First-principles data

Ti$_6$Sn$_2$As (P$\bar{6}$2m, hexagonal), (11$\bar{2}$1) surface plane by DFT-r2SCAN (remark: on the TiSn side of (11−21), next to Ti) => barrier to splitting adsorbed H2O in r2SCAN 0.14 eV, energy of H2O's fragments side by side in r2SCAN -3.82 eV
Li$_3$Cu$_{13}$ (Amm2, orthorhombic), (1 0 0) surface plane by DFT-r2SCAN (remark: on the first side of (100), O next to Cu and Li, H to Cu) => barrier to splitting adsorbed H2O in r2SCAN 0.60 eV, energy of H2O's fragments side by side in r2SCAN -1.38 eV, transition-state energy for splitting H2O in r2SCAN -0.115 eV
Fe$_9$Co$_7$ (Pm$\bar{3}$m, cubic), (1 1 0) surface plane by DFT-r2SCAN (remark: on the Fe5Co3 side of (110), O next to Fe, H to Co and Fe) => barrier to splitting adsorbed H2O in r2SCAN 0.55 eV, energy of H2O's fragments side by side in r2SCAN -1.87 eV, transition-state energy for splitting H2O in r2SCAN -0.041 eV
spinel iron thiochromite, (1 0 0) surface plane by DFT-r2SCAN (remark: on the CrS2 side of (100), O next to Cr, H to S) => barrier to splitting adsorbed H2O in r2SCAN 1.09 eV, barrier to splitting gaseous H2O in r2SCAN 0.11 eV, energy of H2O's fragments side by side in r2SCAN -0.06 eV, transition-state energy for splitting H2O in r2SCAN 0.114 eV
Ni$_3$PtSi$_4$ (P2$_1$/m, monoclinic), (0 1 2) surface plane by DFT-r2SCAN (remark: on (012), O next to Si, H to Pt) => barrier to splitting adsorbed H2O in r2SCAN 0.33 eV, transition-state energy for splitting H2O in r2SCAN -0.354 eV
In$_4$BiTe$_2$ (I4$_1$/amd, tetragonal), (1 0 3) surface plane by DFT-r2SCAN (remark: on (103), O next to In, H to Te) => barrier to splitting adsorbed H2O in r2SCAN 1.03 eV, barrier to splitting gaseous H2O in r2SCAN 0.62 eV, transition-state energy for splitting H2O in r2SCAN 0.622 eV
rhombohedral LaGaO3 (R-3c), (10-14) surface by DFT-r2SCAN (remark: on (10−14), O next to Ga, H to Ga and O) => barrier to splitting adsorbed H2O in r2SCAN 0.07 eV, transition-state energy for splitting H2O in r2SCAN -0.68 eV
Hf$_4$C$_3$N (R$\bar{3}$m, rhombohedral), (01$\bar{1}$8) surface plane by DFT-r2SCAN (remark: on (01−18), O next to Hf, H to C and Hf) => barrier to splitting adsorbed H2O in r2SCAN 0.23 eV, transition-state energy for splitting H2O in r2SCAN -0.59 eV
LaNi$_2$Si (R$\bar{3}$m, rhombohedral), (10$\bar{1}$4) surface plane by DFT-r2SCAN (remark: on (10−14), O next to La, H to La and Ni) => barrier to splitting adsorbed H2O in r2SCAN 0.14 eV, transition-state energy for splitting H2O in r2SCAN -0.73 eV, energy of H2O's fragments side by side in r2SCAN -2.43 eV
NiSn (P6$_3$/mmc, hexagonal), (10$\bar{1}$0) surface plane by DFT-r2SCAN (remark: on (10−10), nearest to Ni and Sn) => barrier to splitting adsorbed H2O in r2SCAN 0.79 eV, barrier to splitting gaseous H2O in r2SCAN 0.54 eV, energy of H2O's fragments side by side in r2SCAN -0.67 eV, transition-state energy for splitting H2O in r2SCAN 0.536 eV
LuGa$_2$ (Cmmm, orthorhombic), (0 1 0) surface plane by DFT-r2SCAN (remark: on (010), O next to Lu, H to Ga and Lu) => barrier to splitting adsorbed H2O in r2SCAN 0.67 eV, energy of H2O's fragments side by side in r2SCAN -1.36 eV, transition-state energy for splitting H2O in r2SCAN -0.25 eV
FeCo$_2$B (Pnma, orthorhombic), (1 1 0) surface plane by DFT-r2SCAN (remark: on (110), O next to Co and Fe, H to Co) => barrier to splitting adsorbed H2O in r2SCAN 0.82 eV, barrier to splitting gaseous H2O in r2SCAN 0.15 eV, transition-state energy for splitting H2O in r2SCAN 0.149 eV